Computed values

At the EAM (force field) level, Mg4PdAl (space group I422) (remark: without LO-TO splitting) shows a highest Γ-point phonon frequency of 327 cm^-1.